At the r2SCAN level, Sr2YRuO6 (P21/c) shows a magnetization M of 0.00 μB per atom.